compound & space group & case & functional & remark & result \\
\hline
interstitial O at the Σ7 (321)[-111] symmetric tilt grain boundary in CsCl-type NiAl & - & one solute atom per 0.92 nm² & PBEsol & not checked against measurements & solute-induced change in the work of separation per solute atom in the Rice-Wang model, lowest-energy site on either fracture surface (negative = embrittling) -1.51 eV \\
F-terminated α-Al2O3(0001) (10.2 F/nm²) & - & reaction AlBr* + 2 F* → Al vacancy + AlF2Br(g) at a top Al atom (originally bonded to 3 F and 3 O), in a rebuilt form of the surface, 1.37 nm² cell & RPBE//r2SCAN+rVV10 & not checked against measurements; the starting site has a lower form; the surface has many rebuilt forms, and lower ones may exist & desorption energy of the volatile etch product 2.70 eV \\
the aqueous cleavage of the Si-Si bond of SiH2-SiH2 in the ring SiH2(SiH2)3 (a cluster model of amorphous silicon) by F⁻ & - & 3 further explicit waters, etchant at 1 mol/L, associative path & DLPNO-CCSD(T)/CBS//B3LYP-D4 plus ωB97M-V/SMD solvation & this method missed its lab check & ΔG(TS4) vs. separated reactants (H transfer, 25 °C) 60.3 kJ/mol; relative free energy of the product complex (PC) at 25 °C, with the sum of the isolated reactants set to zero -68.3 kJ/mol \\
Al(CH3)3Br_ads → Al(CH3)3_ads + Br_ads on aluminum-terminated Al3Ti(110) & - & - & harmonic transition-state theory on rev-vdW-DF2 & this method missed its lab check on barriers; only an estimate, as no saddle converged & log10 k_fwd (s⁻¹) at 200 °C 11.3; log10 k_fwd (s⁻¹) at 300 °C 11.7; log10 k_fwd (s⁻¹) at 400 °C 12.0; log10 of the site-normalized backward rate constant in s⁻¹ at unit coverages, 300 °C 9.9 \\
reaction chd* → cyclo[CH2CHCHCHCHCH]* + H* on Ir(111) precovered with 11.6 F per nm² & - & 1.03 nm² cell, chd: 1,3-cyclohexadiene & harmonic transition-state theory on rev-vdW-DF2 & this method missed its lab check on clean surfaces' barriers; any barrier to entering the layer is left out; may be too fast, as any rise to the separated fragments isn't counted & log10 of the reactive sticking coefficient at 300 °C, neglecting site blocking by the layer 0.0 \\
TiN (100), bare & - & pinacolborane adsorbed, 1.16 nm² cell & RPBE//r2SCAN+rVV10 & not checked against measurements & molecular adsorption energy (negative if bound) 0.18 eV \\
Pt(111) (clean surface) & - & reaction Hf(NMe2)4 → Hf(NMe2)3* + NMe2* (Hf(NMe2)4 = tetrakis(dimethylamido)hafnium) at a full inhibitor layer of butanethiol (bound by BuSH → C4H9S* + ½ H2; 5.4 per nm²), less one molecule per cell,, 1.67 nm² cell & optB88-vdW//r2SCAN+rVV10 & not checked against measurements; a surface atom is drawn up, over an unknown barrier; an unconfirmed saddle; the inhibitors move aside, over an unknown barrier & ΔE_TS (vs. separated reactants) 1.62 eV; barrier height measured from the adsorbed state 2.79 eV; E_TS(inhibited) − E_TS(uninhibited), each at its best site 4.28 eV \\
the gas-phase ion-pair formation e⁻ + WCl2(NH2) → WCl(NH2)⁺ + Cl⁻ + e⁻ & - & - & PBE0-D3(BJ)//ωB97X-D3(BJ) & not checked against measurements & thermochemical threshold at 0 K 8.37 eV \\
Cu(111) (clean surface) & - & tetrakis(dimethylamido)molybdenum adsorbed, 0.88 nm² cell & transition-state theory on optB88-vdW//r2SCAN+rVV10 & not checked against measurements; crowded by its periodic images & activation energy for molecular desorption from the Arrhenius equation at 250 °C 1.32 eV; lg(k_des/s⁻¹), molecular desorption, T = 150 °C 5.9; lg(k_des/s⁻¹), molecular desorption, T = 250 °C 8.9; lg(k_des/s⁻¹), molecular desorption, T = 350 °C 10.9; lg(k_des/s⁻¹), molecular desorption, T = 450 °C 12.4 \\
molybdenite (MoS2) & P6_3/mmc & N incorporated on the S sublattice & r2SCAN+rVV10 & - & unpaired-spin count for q = 0 1; unpaired-spin count for q = -1 0.0; N local moment for q = 0 (PAW sphere) 0.15 μB \\
Nb12O29 & C2/m & - & optB88-vdW//rev-vdW-DF2 & not checked against measurements; has imaginary modes; open d shells are described poorly without a U & free energy of formation at 200 °C from solid niobium and O2 gas at 1 bar, with harmonic phonons -2.566 eV per atom; free energy of formation at 300 °C from solid niobium and O2 gas at 1 bar, with harmonic phonons -2.502 eV per atom; free energy of formation at 400 °C from solid niobium and O2 gas at 1 bar, with harmonic phonons -2.438 eV per atom \\
sodium- and aluminum-codoped wurtzite ZnO, with 4.17% and 4.17% of cation sites occupied, respectively & - & stress-free, one quasi-random Zn44Na2Al2O48 cell & PBEsol & the same calculation in r2SCAN+rVV10 missed its lab check & ion-clamped dielectric constant perpendicular to c 4.91; electronic contribution-only relative permittivity ε_∞,33, 3 ∥ c 4.97 \\
O-vacancy defect in a-InGaZnO4 cooled at 270 K ps⁻¹ & - & 168-atom sample no. 8 & r2SCAN + transition-state theory & a learned potential made the glass; not checked against measurements; corrected for the glass's own relaxation & log10 of the defect diffusion coefficient in cm²/s for charge state +2 at 100 °C -18.8; log10 of the defect diffusion coefficient in cm²/s for charge state +2 at 200 °C -15.2; log10 of the defect diffusion coefficient in cm²/s for charge state +2 at 300 °C -12.9; log10 of the defect diffusion coefficient in cm²/s for charge state +2 at 400 °C -11.3 \\
a-In-Zn-O (cation ratio In:Zn = 1:5) & - & O atom (bonded to 1 In and 3 Zn; 3.54 Å from the defect) at an O vacancy holding one H (charge +1; as H on metal; the missing O was bonded to 4 Zn; nearest metals Zn at 2.0 Å, Zn at 2.1 Å, Zn at 2.2 Å, Zn at 2.6 Å and Zn at 3.6 Å) & r2SCAN & not checked against measurements; a learned potential made the glass; includes a lasting rearrangement of the glass; without the cell's charged background, about 0.2 eV higher per unit of positive charge; with the core hole its sign may differ & O 1s binding energy shift in the initial-state approximation, relative to the O mean in the pristine film -0.08 eV; change in the atom's initial-state O 1s binding energy on introducing the defect -0.28 eV \\
I⁺ fragment ion production via e⁻ + BaI2 → BaI + I⁺ + 2e⁻ in the gas phase & - & - & r2SCAN-D4//ωB97X-D3(BJ) & not checked against measurements & thermochemical threshold at 0 K 14.22 eV \\
α-cristobalite SiO2(101) with 4.9 single silanols per nm² & - & C atom (in C12H15HfO; bonded to H, 2 C and Hf; one of 8 alike) of the adsorbed product of the step O-Hf(MeCp)2(OMe)* + H2O → O-Hf(MeCp)2(OH)* + MeOH (earlier: Hf(MeCp)2Me(OMe) binds at O-H and loses Me as CH4), coverage 0.61 per nm² & PBEsol ΔSCF on r2SCAN+rVV10 geometries & its lab check passed, but had no case like this; the product may have lower forms & C 1s core-electron binding energy (CEBE) from the adsorbate-free substrate's vacuum level on a scale anchored to one measured line 290.28 eV \\
tetragonal (P42/nmc) ZrO2 with Ge on 6.25% of the cation sites & - & clamped to the polar phase's (111) plane at +3% biaxial strain, in its own lowest orientation, one quasi-random Zr30Ge2O64 cell & r2SCAN+rVV10 & the tetragonal cell is distorted, and is tetragonal only on average & density ρ 5.873 g/cm^3; effective frequency of the polar phonons 244 cm-1 \\
gaseous SiBr(OMe)3 & - & name: bromotrimethoxysilane & B2GP-PLYP-D3(BJ)//ωB97X-D3(BJ) & not checked against measurements; the ion is at best metastable & electron affinity (adiabatic) -0.53 eV; anion vertical electron detachment energy (VEDE) 1.89 eV \\
Re(0001) with a terrace Br coverage of 1.0 nm⁻² & - & etch step *Re + *Br → ReBr(g) (the Re is an adatom, and takes Br from the terrace), 1.05 nm² cell & rev-vdW-DF2//r2SCAN+rVV10 & not checked against measurements & activation energy 0.49 eV; reverse activation barrier relative to an intermediate 0.15 eV \\
overall reaction MoCl4 (g) + 6SiH2I2 (g) → MoSi2 (s) + SiCl4 (g) + 3SiI4 (g) + 6H2 (g) & - & - & rev-vdW-DF2 & this method missed its lab check, putting depositions too far uphill & electronic contribution to the reaction energy -4.48 eV; Gibbs reaction energy at 200 °C, all gases at 1 bar each -5.28 eV; Gibbs reaction energy at 300 °C, all gases at 1 bar each -5.41 eV; Gibbs reaction energy at 400 °C, all gases at 1 bar each -5.56 eV \\
LaCl2(OH2)⁺ formation from gas-phase LaCl3(OH2) (e⁻ + LaCl3(OH2) → LaCl2(OH2)⁺ + Cl + 2e⁻) & - & - & PBE0-D3(BJ)//ωB97X-D3(BJ) & not checked against measurements & thermochemical threshold at 0 K 10.74 eV \\
zinc-blende BP & F-43m & Si incorporated on the B sublattice & r2SCAN & - & Bader charge on Si for defect charge state q = +1 2.48 e \\
gaseous AlCl(NEt2) & - & name: chloro(diethylamido)aluminium & ωB97M-V//ωB97X-D3(BJ) & - & Al 3s component of the MO emptied upon vertical ionization 42 %; Al 3p component of the MO emptied upon vertical ionization 28 %; Cl 3p component of the MO emptied upon vertical ionization 12 %; N 2p component of the MO emptied upon vertical ionization 6 %; fraction of the orbital vacated by vertical ionization not spanned by the occupied free-atom shells 6 %; RMS radius of the orbital vacated by vertical ionization 1.8 angstrom \\
gaseous In(OH2) & - & name: aquaindium & ωB97M-V//ωB97X-D3(BJ) & not checked against measurements & VIE 5.05 eV; adiabatic ionisation energy 5.02 eV; EA_ad (anion is a loosely bound fragment complex) 0.45 eV; VDE (fragmented anion, loosely held together) 0.56 eV \\
otherwise H-covered Si(001)-2×1 & - & band of the symmetric Si-H stretch of SiH3 bonded to Ge (one mode per cell) at the reacting site after the step SiH3Cl(g) → SiH3* + Cl* (at the two atoms of one dimer (bare Ge and bare Ge)), 2.4 nm² cell & rev-vdW-DF2 & not checked against measurements; the product may have lower forms & IR intensity per cell from the dynamic dipole normal to the surface 15 km/mol \\
2H-WS2 (P63/mmc) with V on 4.17% of the W sites (7.7×10²⁰ cm⁻³) & - & bulk layered crystal, periodic array of neutral dopants, at the undoped r2SCAN+rVV10 lattice, no spin-orbit coupling & r2SCAN on r2SCAN+rVV10 geometries & not checked against measurements & number of free holes per dopant atom 1 \\
aqueous cleavage of the Ge-Ge bond of Ge(GeH3)(OH)2-GeH3 (a cluster model of germanium) by water (helped by F⁻) & - & 3 further explicit waters, etchant at 1 mol/L, direct path with no adduct & ωB97M-V/SMD//B3LYP-D4 & this method missed its lab check & reactant complex (RC) electronic energy relative to infinitely separated reactants -53.0 kJ/mol; electronic energy of the first transition state relative to the separated reactants (Ge-O forms, Ge-Ge breaks and H transfer) 56.5 kJ/mol; electronic energy of the first intermediate relative to the separated reactants (with the bond broken and a new group on the center) 50.5 kJ/mol; electronic energy ΔE of the second TS (transfer of H) measured from the separated reactants 56.4 kJ/mol; electronic energy of the second intermediate (bond cleaved, new group on the central atom) relative to the separated reactants 54.0 kJ/mol; electronic energy of TS3 (H transfer) relative to the separated reactants 60.0 kJ/mol \\
Cl-loss channel forming RhCl2⁻ in DEA to gaseous RhCl3 & - & - & B2GP-PLYP-D3(BJ)//ωB97X-D3(BJ) & not checked against measurements; a ground state's spin is unsure & thermochemical threshold at 0 K -1.22 eV \\
gas-phase reaction BH2OH → BHO + H2 & - & - & ωB97M-V//PBE0-D3(BJ) in PySCF & this method missed its lab check on main-group barriers & activation enthalpy at 298 K (one step) 234.5 kJ/mol \\
an O vacancy in amorphous In-Ga-Zn oxide (In:Ga:Zn = 3:2:1) & - & 174-atom sample no. 6 & r2SCAN + transition-state theory & a learned potential made the glass; not checked against measurements & log10 of the defect diffusion coefficient in cm²/s for charge state +2 at 100 °C -16.9; log10 of the defect diffusion coefficient in cm²/s for charge state +2 at 200 °C -13.4; log10 of the defect diffusion coefficient in cm²/s for charge state +2 at 300 °C -11.1; log10 of the defect diffusion coefficient in cm²/s for charge state +2 at 400 °C -9.5 \\
β-phase Si3N4 (0001) surface functionalized with NH2 at 6.0 groups/nm² and NH at 6.0 groups/nm² & - & etch step (*N)ZrF3 + HF(g) → *NH + ZrF4(g) (HF breaking the last Zr-N back bond; once the site has reacted with 2 HF; Zr in place of the reacting Si atom; the site also has a dative bond to *NH2), 1.50 nm² cell & r2SCAN+rVV10 & - & energy of the highest occupied state of the initial slab, referenced to vacuum -5.08 eV; lowest unoccupied level of the slab relative to the vacuum level before reaction -1.20 eV; out-of-plane dipole change per cell at the transition state (relative to the surface before reaction, positive outwards) -0.34 e Å \\
one Pb atom on free-standing monolayer 1H-MoS2 with a vacancy of one Mo and all its six S neighbours & - & where it lands & r2SCAN+rVV10 & - & Bader charge on the Pb atom -0.25 e; atomic moment of lead by Hirshfeld analysis 0.01 μB; spin moment of the whole cell (N↑ − N↓) 2 μB; d_min(Pb–Mo) 3.02 angstrom \\